## Ba2Pt4ZnGe3 [P-4m2]
r2SCAN results
D(E_F) with spin-orbit interaction: 0.52 per eV per atom

## Ba3 Pt3 Zn1 [Cmcm]
r2SCAN results
D(E_F) with spin-orbit interaction: 0.54 per eV per atom

## half-Heusler MgAuSn [F-43m]
r2SCAN results
D(E_F) with spin-orbit interaction: 0.32 per eV per atom

## Co2 Hf2 Sc3 [C2/m]
r2SCAN results
D(E_F) with spin-orbit interaction: 0.82 per eV per atom
E_coh (SOC): 4.90 eV/atom

## Nb4 P1 Te4 [Pbam]
r²SCAN+rVV10 results
D(E_F) with spin-orbit interaction: 0.29 per eV per atom

## Zr2PTe2 [R-3m]
r²SCAN+rVV10 results
D(E_F) with spin-orbit interaction: 0.35 per eV per atom

## In3 Sc3 Te8 U1 [R-3m]
r²SCAN+rVV10 results
D(E_F) with spin-orbit interaction: 0.24 per eV per atom

## H6 Hf1 Pu2 [Immm]
r2SCAN results
D(E_F) with spin-orbit interaction: 0.33 per eV per atom

## Tl2Cu2I5 [C2/m]
r²SCAN+rVV10 results
D(E_F) with spin-orbit interaction: 0.58 per eV per atom

## Tl2Cu3AcF12 [R-3m]
r2SCAN results
D(E_F) with spin-orbit interaction: 0.04 per eV per atom

## Hf6 In2 Rh1 [P-62m]
r2SCAN results
D(E_F) with spin-orbit interaction: 0.94 per eV per atom

## La2 P1 Pt1 [R-3m]
r²SCAN+rVV10 results
D(E_F) with spin-orbit interaction: 0.76 per eV per atom
E_coh (SOC): 5.73 eV/atom

## Mg4Ir2InSi [P-6m2]
r2SCAN results
D(E_F) with spin-orbit interaction: 0.57 per eV per atom

## Ba3 Nb2 Np1 O9 [P-3m1]
r2SCAN results
D(E_F) with spin-orbit interaction: 0.37 per eV per atom

## Ga2 Pt1 Y8 [C2/m]
r2SCAN results
D(E_F) with spin-orbit interaction: 0.72 per eV per atom

## La2Y4Sn3O2 [I4/mmm]
r2SCAN results
D(E_F) with spin-orbit interaction: 0.44 per eV per atom

## Ga1 Sn2 Sr1 [C2/c]
r2SCAN results
D(E_F) with spin-orbit interaction: 0.43 per eV per atom

## Al1 Ir1 Pd1 Zn1 [P4mm]
r2SCAN results
D(E_F) with spin-orbit interaction: 0.20 per eV per atom

## Pt1 Sc2 Si3 [Fmmm]
r2SCAN results
D(E_F) with spin-orbit interaction: 0.47 per eV per atom
E_coh (SOC): 5.43 eV/atom

## B4 Sc1 Ta1 [P6/mmm]
r2SCAN results
D(E_F) with spin-orbit interaction: 0.14 per eV per atom
E_coh (SOC): 6.98 eV/atom

## Mo3 W1 [Pm-3n]
r2SCAN results
D(E_F) with spin-orbit interaction: 0.45 per eV per atom

## Ba3Au4In2Ga2 [P-3m1]
r2SCAN results
D(E_F) with spin-orbit interaction: 0.53 per eV per atom

## Mo1 Ta1 Ti1 [P3m1]
r2SCAN results
D(E_F) with spin-orbit interaction: 1.02 per eV per atom

## CuSbS [Pmn21]
r2SCAN results
D(E_F) with spin-orbit interaction: 0.35 per eV per atom